With LAK on r2SCAN geometries, we obtain for a Ga atom (neighbours O at 1.82, 1.83, 1.87 and 1.87 Å; nearest metal Ga at 2.95 Å; 2.91 Å from the defect) at interstitial H (charge 0; as H on metal; nearest metals Zn at 1.8 Å, Zn at 1.8 Å, Ga at 2.9 Å, Ga at 2.9 Å and Zn at 3.2 Å) in a-In–Ga–Zn–O with cation ratio In:Ga:Zn = 1:3:6 (remark: a learned potential made the glass; the structure isn't a minimum in HSE06; the isotropic part lacks core polarization; this form is never the stable one in HSE06) a ⁶⁹Ga isotropic hyperfine coupling constant of -23.7 MHz, a ⁶⁹Ga hyperfine tensor principal component with the smallest absolute value of -23.2 MHz, a ⁶⁹Ga hyperfine tensor eigenvalue of second-largest magnitude of -23.4 MHz and a ⁶⁹Ga HFC tensor principal value of greatest magnitude of -24.5 MHz.
With DFT (r2SCAN), we obtain for a Ga atom (neighbours O at 1.85, 1.90 and 1.90 Å; nearest metal Zn at 2.89 Å; 1.77 Å from the defect) with the most spin in its sphere at an O vacancy (charge +1; the missing O was bonded to 2 Ga and 2 Zn; nearest metals Ga at 1.8 Å, Ga at 1.8 Å, Zn at 2.3 Å, Zn at 2.4 Å and Zn at 3.5 Å) in amorphous gallium zinc oxide with an atomic Ga:Zn ratio of 1:1 (remark: not checked against measurements; a learned potential made the glass; this method's Ga and In couplings were 30 to 70% too small in two measured radicals; the isotropic part lacks core polarization; this form is never the stable one in HSE06) a ⁶⁹Ga isotropic hyperfine coupling constant of 1932 MHz, a ⁶⁹Ga hyperfine tensor principal component with the smallest absolute value of 1871 MHz, a ⁶⁹Ga hyperfine tensor eigenvalue of second-largest magnitude of 1875 MHz and a ⁶⁹Ga HFC tensor principal value of greatest magnitude of 2051 MHz.
With LAK on r2SCAN geometries, we obtain for a Ga atom (neighbours O at 1.87, 1.88, 1.91, 1.91 and 2.09 Å; nearest metal Ga at 2.86 Å; 4.74 Å from the defect) at an O vacancy holding one H (charge 0; as H on metal; the missing O was bonded to 3 Ga; nearest metals Ga at 1.9 Å, Ga at 1.9 Å, Ga at 2.0 Å, Ga at 3.1 Å and Ga at 3.6 Å) in amorphous indium gallium oxide with an atomic In:Ga ratio of 1:5 (remark: not checked against measurements; a learned potential made the glass; the isotropic part lacks core polarization; this form is never the stable one in HSE06) a ⁶⁹Ga isotropic hyperfine coupling constant of 73.6 MHz, a ⁶⁹Ga hyperfine tensor principal component with the smallest absolute value of 72.0 MHz, a ⁶⁹Ga hyperfine tensor eigenvalue of second-largest magnitude of 72.7 MHz and a ⁶⁹Ga HFC tensor principal value of greatest magnitude of 76.0 MHz.
Calculations on a Ga atom (neighbours O at 1.78, 1.83, 1.86 and 1.90 Å; nearest metal Ga at 2.78 Å; 2.56 Å from the defect) at interstitial H (charge 0; as H on metal; nearest metals Zn at 1.7 Å, Zn at 2.0 Å, Ga at 2.6 Å, Ga at 3.3 Å and In at 3.3 Å) in a-In–Ga–Zn–O with cation ratio In:Ga:Zn = 1:1:2 with HSE06 on r2SCAN geometries (remark: a learned potential made the glass; the structure isn't a minimum in HSE06; this method's Ga and In couplings were 30 to 70% too small in two measured radicals; the isotropic part lacks core polarization; this form is never the stable one in HSE06) yield a ⁶⁹Ga isotropic hyperfine coupling constant of -43.8 MHz, a ⁶⁹Ga hyperfine tensor principal component with the smallest absolute value of -42.9 MHz, a ⁶⁹Ga hyperfine tensor eigenvalue of second-largest magnitude of -43.3 MHz and a ⁶⁹Ga HFC tensor principal value of greatest magnitude of -45.4 MHz.